DFT results

According to transition-state theory on HSE06-D3(BJ)//r2SCAN+rVV10, tricarbonyl(trimethylenemethane)ruthenium adsorbed on a full inhibitor layer of butylphosphonic acid (bound by BuPO3H2 + OH* → PC4H10O3* + H2O; 4.5 per nm²), less one molecule per cell, on hydroxylated m-ZrO2(-111), bridging OH coverage 4.5 nm⁻² (lateral cell area: 1.33 nm²) (remark: not checked against measurements; the reference layer relaxed to a lower form; with estimated vibrations) has a lg(k_des/s⁻¹), molecular desorption, T = 150 °C of 12.1.
At the transition-state theory on ωB97M-V//r2SCAN+rVV10 level, tricarbonyl(trimethylenemethane)ruthenium adsorbed on a full inhibitor layer of ethanol (bound by EtOH + OH* → C2H5O* + H2O; 4.7 per nm²) on a-Ta2O5 with an OH site density of 4.7 sites/nm² (lateral cell area: 1.27 nm²) (remark: not checked against measurements; one patch of a glass that a learned potential made; the slab has a lower form; with estimated vibrations) shows a lg(k_des/s⁻¹), molecular desorption, T = 150 °C of 12.0.
At the transition-state theory on optB88-vdW//r2SCAN+rVV10 level, MoO2Cl2 adsorbed on a full inhibitor layer of butyl(dimethylamino)dimethylsilane (bound by SiMe2(nBu)(NMe2) + H* → SiC6H15* + C2H7N; 2.7 per nm²) on a-Al2O3 with an OH site density of 7.2 sites/nm² (lateral cell area: 1.11 nm²) (remark: not checked against measurements; one patch of a glass that a learned potential made; the slab has a lower form; with estimated vibrations) shows a lg(k_des/s⁻¹), molecular desorption, T = 250 °C of 12.3.
According to transition-state theory on r2SCAN+rVV10, pentakis(dimethylamido)tantalum adsorbed on a full inhibitor layer of (dimethylamino)trimethylsilane (bound by SiMe3(NMe2) + H* → SiC3H9* + C2H7N; 2.8 per nm²), less one molecule per cell, on amorphous SiO2 with 4.1 OH per nm² (1.45 nm² cell) (remark: not checked against measurements; one patch of a glass that a learned potential made; the slab has a lower form; with estimated vibrations) has a lg(k_des/s⁻¹), molecular desorption, T = 150 °C of 12.6.
According to transition-state theory on rev-vdW-DF2//r2SCAN+rVV10, methoxo(methyl)bis(methylcyclopentadienyl)hafnium adsorbed on a full inhibitor layer of acetic acid (bound by AcOH + OH* → C2H3O2* + H2O; 6.7 per nm²), less one molecule per cell, on amorphous HfO2 with 6.7 OH per nm² (1.19 nm² cell) (remark: not checked against measurements; one patch of a glass that a learned potential made; with estimated vibrations) has a lg(k_des/s⁻¹), molecular desorption, T = 150 °C of 11.8.
At the transition-state theory on optB88-vdW//r2SCAN+rVV10 level, HfCl4 adsorbed on a full inhibitor layer of (dimethylamino)trimethylsilane (bound by SiMe3(NMe2) → SiC5H14N* + ½ H2; 2.0 per nm²) on clean Mo(110) (lateral cell area: 1.54 nm²) (remark: not checked against measurements; it binds more strongly between the inhibitors; with estimated vibrations) shows a lg(k_des/s⁻¹), molecular desorption, T = 150 °C of 11.2, a lg(k_des/s⁻¹), molecular desorption, T = 250 °C of 12.2 and a lg(k_des/s⁻¹), molecular desorption, T = 350 °C of 12.9.
At the transition-state theory on HSE06-D3(BJ)//r2SCAN+rVV10 level, MoO2Cl2 adsorbed on a full inhibitor layer of benzoic acid (bound by PhCOOH + NH2* → C7H5O2* + NH3; 4.3 per nm²) on amorphous Si3N4 with surface densities of 4.3 NH2 and 4.3 NH per nm² (lateral cell area: 1.16 nm²) (remark: not checked against measurements; one patch of a glass that a learned potential made; the slab has a lower form; with estimated vibrations) shows a lg(k_des/s⁻¹), molecular desorption, T = 250 °C of 12.9.
At the transition-state theory on optB88-vdW//r2SCAN+rVV10 level, trichloro(cyclopentadienyl)hafnium adsorbed on a full inhibitor layer of acetic acid (bound by AcOH → C2H3O2* + ½ H2; 7.6 per nm²) on bare Ru(0001) (1.57 nm² cell) (remark: not checked against measurements; with estimated vibrations) shows a lg(k_des/s⁻¹), molecular desorption, T = 150 °C of 12.4.
According to transition-state theory on HSE06-D3(BJ)//r2SCAN+rVV10, tricarbonyl(trimethylenemethane)ruthenium adsorbed on a full inhibitor layer of acetic acid (bound by AcOH + OH* → C2H3O2* + H2O; 4.1 per nm²), less one molecule per cell, on amorphous MoO3 with 4.1 OH per nm² (a model of molybdenum's native oxide) (1.46 nm² cell) (remark: not checked against measurements; a structure isn't fully relaxed; one patch of a glass that a learned potential made; the reference layer relaxed to a lower form; with estimated vibrations) has a lg(k_des/s⁻¹), molecular desorption, T = 150 °C of 12.0.
At the transition-state theory on optB88-vdW//r2SCAN+rVV10 level, MoO2Cl2 adsorbed on a full inhibitor layer of acetic acid (bound by AcOH → C2H3O2* + ½ H2; 6.7 per nm²) on bare Cu(111) (1.48 nm² cell) (remark: not checked against measurements; with estimated vibrations) shows a lg(k_des/s⁻¹), molecular desorption, T = 250 °C of 12.3.
At the transition-state theory on optB88-vdW//r2SCAN+rVV10 level, tetrakis(dimethylamido)zirconium adsorbed on a full inhibitor layer of acetic acid (bound by AcOH → C2H3O2* + ½ H2; 5.6 per nm²) on bare TiN(100) (1.78 nm² cell) (remark: not checked against measurements; its electronic state is in doubt; with estimated vibrations) shows a lg(k_des/s⁻¹), molecular desorption, T = 150 °C of 12.2.
At the transition-state theory on r2SCAN+rVV10 level, GeCl4 adsorbed on Ge(100)-(2×1) with H-Ge-Ge-H surface dimers (one H per dimer atom) (lateral cell area: 1.28 nm²) (remark: not checked against measurements) shows a lg(k_des/s⁻¹), molecular desorption, T = 150 °C of 12.7.
According to transition-state theory on optB88-vdW//r2SCAN+rVV10, tetrakis(dimethylamido)hafnium adsorbed on a full inhibitor layer of acetic acid (bound by AcOH → C2H3O2* + ½ H2; 7.4 per nm²), less one molecule per cell, on clean W(110) (lateral cell area: 1.48 nm²) (remark: not checked against measurements; with estimated vibrations) has a lg(k_des/s⁻¹), molecular desorption, T = 150 °C of 12.0.
At the transition-state theory on ωB97M-V//r2SCAN+rVV10 level, butanal adsorbed on Si(100)-(2×1) with H-Si-Si-H surface dimers (one H per dimer atom) (lateral cell area: 1.18 nm²) (remark: not checked against measurements) shows a lg(k_des/s⁻¹), molecular desorption, T = 150 °C of 12.4.
At the transition-state theory on optB88-vdW//r2SCAN+rVV10 level, tricarbonyl(trimethylenemethane)ruthenium adsorbed on a full inhibitor layer of acetic acid (bound by AcOH + OH* → C2H3O2* + H2O; 5.6 per nm²) on OH-covered Cu2O(100) (5.6 bridging OH per nm²), a model for native Cu oxide (lateral cell area: 1.43 nm²) (remark: not checked against measurements; with estimated vibrations) shows a lg(k_des/s⁻¹), molecular desorption, T = 150 °C of 12.1.